First-principles data

Within harmonic transition-state theory on RPBE//rev-vdW-DF2, the elementary step SiH2OCH(CH3)2* + * → CH3CH(CH3)O* + SiH2* on Si-terminated TiSi2(111) in the C54 phase is found to have a lg(k_fwd/s⁻¹) at 200 °C of 10.8, a lg(k_fwd/s⁻¹) at 300 °C of 11.3, a lg(k_fwd/s⁻¹) at 400 °C of 11.6 and a log₁₀(k_−1/s⁻¹), reverse step, per site with θ = 1 for each reacting adsorbate, T = 300 °C of 13.1.
Within rev-vdW-DF2, CCCCC adsorbed on Ru(0001) is found to have a Bader charge on the adsorbate (net) of -1.38 e, a work-function difference between the surface with and without the adsorbate, one adsorbate per 1.02 nm² of -0.07 eV and a top harmonic vibrational frequency of the adsorbed species of 1615 cm^-1.